Calculated properties

A sheet of 3R-WS2 (R3m) (1 layer) was studied in PET-MAD-S 1.6+D3(BJ) (machine-learned potential), where its cleaving energy equals 0.51 J m-2. Boron on the carbon site (site 6 of 7) in C7 Hf3 Ta4 (Cm, #8) (1 of 21 replaced) was studied in DFT (PBEsol), where its substitution energy equals 0.53 eV. Within mBEEF, LaAg3Al2 (P6/mmm) is found to have a D(E) averaged from about 0.4 eV below to about 0.4 eV above EF of 0.524 states/eV per atom. A neutral vacant titanium site in Al2 Mn1 Ti1 (P4/mmm, #123) (cell size N_atoms = 32) was studied in DFT (r2SCAN), where its D(E) averaged from about 0.4 eV below to about 0.4 eV above EF equals 0.558 states/eV per atom, its DOS spin polarization near EF equals -19.35 % and its largest on-site spin moment equals 3.306 Bohr magnetons. Within HISS, a (100)-oriented surface of Ge2 Rh2 Sm1 (I4/mmm, #139) (film 4.1 angstroms in thickness) (remark: doubtful: it includes the strain energy of another functional's geometry) is found to have an E_surf of 1.50 J m-2. Within hybrid DFT (HSE06), BaSrCu2O3 (P-1) is found to have a Sr–neighbour distance averaged over the 3 closest atoms of 2.422 angstrom. Within DFT (PBEsol), silver on the aluminum site in Ta4AlC3 MAX phase (16.7% Ag doping) is found to have a D(E) averaged from about 0.4 eV below to about 0.4 eV above EF of 0.249 states/eV per atom. Within r²SCAN+SOC, a neutral vacant yttrium site in As2 Sc1 Y2 (P4/mbm, #127) (cell size N_atoms = 30) is found to have a D(E) averaged from about 0.4 eV below to about 0.4 eV above EF of 0.581 states/eV per atom. Within rVV10, a freestanding sheet of Fe1 Ni1 Se4 (C2/m, #12) (thickness 1 layer) is found to have a D(E) averaged from about 0.2 eV below to about 0.2 eV above EF of 0.474 states/eV per atom, a DOS spin polarization near EF of -48.33 % and a largest on-site spin moment of 1.605 Bohr magnetons. O1 Sc3 Zn1 (Pm-3m, #221) was studied in DFT (r2SCAN), where its D(E) averaged from about 0.4 eV below to about 0.4 eV above EF equals 0.438 states/eV per atom. Within DFT (PBEsol), Ag2 La1 Pd5 (I4/mmm, #139) is found to have a D(E) averaged from about 0.2 eV below to about 0.2 eV above EF of 0.314 states/eV per atom, a Hill-averaged shear modulus GH of 43.94 GPa, a VRH Young's modulus of 119.3 GPa, an elastic tensor component C11 of 186.6 GPa, an elastic tensor component C12 of 99.20 GPa and an elastic tensor component C13 of 128.9 GPa. SnC5Si2 (I-4) was studied in GFN1-xTB (tight binding), where its average electron effective mass equals 0.96 m_e. Within DFT (r2SCAN), Rh substituting for Cu in CaCu2O3 (Pmmn) (25% Rh) is found to have a D(E) averaged from about 0.4 eV below to about 0.4 eV above EF of 0.390 states/eV per atom. The (111) surface of VCo3 (Pm-3m) (6.0 Å film) was studied in PET-OMat-S (machine-learned potential), where its E_surf equals 2.53 J m-2. A (10-10)-oriented surface of Au1 Cu2 Y4 Zn1 (R-3m, #166) (film 7.1 angstroms in thickness) was studied in DFT (LDA), where its D(E) averaged from about 0.2 eV below to about 0.2 eV above EF equals 0.977 states/eV per atom. Arsenic on the antimony site in I3 Sb1 Zn3 (Pm, #6) (1 of 4 replaced) was studied in DFT (r2SCAN), where its a-axis length equals 7.158 angstrom, its lattice parameter b equals 4.354 angstrom, its c equals 7.521 angstrom, its mean distance between the dopant and its 4 nearest neighbours equals 2.386 angstrom and its ΔV/V (per-atom volumes) equals -2.366 %. A freestanding sheet of Bi2 Se2 Te1 (R3m, #160) (2-layer slab) was studied in HISS (remark: doubtful), where its valence band maximum below the vacuum level equals 5.43 eV. Ca2Au2Al (C2/c) was studied in PET-OMat-S (machine-learned potential), where its Hill-averaged shear modulus GH equals 20.79 GPa, its VRH Young's modulus equals 55.27 GPa, its Poisson's ratio (Voigt–Reuss–Hill average) equals 0.329, its longitudinal sound speed in the polycrystalline material equals 3.422 km/s, its transverse wave speed cT in a polycrystalline solid equals 1.726 km/s and its elastic Debye temperature θD equals 200.2 K. A neutral vacant antimony site in Mg1 Ra2 Sb2 (Ibam, #72) (30-atom simulation cell, with respect to the elemental phases) was studied in DFT (r2SCAN), where its E_form equals 3.77 eV. The (110) surface of VPd2Au2 (I4/mmm) (5.9 Å film) was studied in hybrid DFT (HSE06), where its E_vac − EF equals 4.75 eV. Cu4Au4In (Cm) was studied in PET-MAD-S 1.6 (machine-learned potential), where its Hill-averaged shear modulus GH equals 26.14 GPa, its VRH Young's modulus equals 72.83 GPa, its largest normal-mode wavenumber at the simulation cell's Brillouin-zone center equals 176.3 cm-1, its Poisson's ratio (Voigt–Reuss–Hill average) equals 0.393, its longitudinal sound speed in the polycrystalline material equals 3.280 km/s and its transverse wave speed cT in a polycrystalline solid equals 1.376 km/s. A (110)-oriented surface of Fe1 In1 Ti2 (P4/mmm, #123) (film 6.1 angstroms in thickness) was studied in DFT (PBEsol), where its D(E) averaged from about 0.2 eV below to about 0.2 eV above EF equals 1.097 states/eV per atom. Within DFT (r2SCAN), the (11-20) surface of ZrNbW2N4 (P-6m2) (4.4 Å film) is found to have an E_vac − EF of 3.86 eV. A (100)-oriented surface of Ag5 In1 Sr1 (I-4m2, #119) (film 10.8 angstroms in thickness) was studied in r²SCAN+D4 (remark: doubtful), where its D(E) averaged from about 0.2 eV below to about 0.2 eV above EF equals 0.308 states/eV per atom.